Computed values

crystal; symmetry; method; remark; formation energy per atom [eV/atom]
tetragonal Ni3PtFe; I4mm; MS2; doubtful: it includes the strain energy of another functional's geometry; 0.0
orthorhombic OsGdEr2Ge3; Cmcm; PBE+U; -; -0.7
trigonal Zn3BeS4; P3m1; DFT-LDA; -; -0.9
rhombohedral BiNaSSe; R3m; revPBE+D3(BJ); doubtful: it includes the strain energy of another functional's geometry; -0.9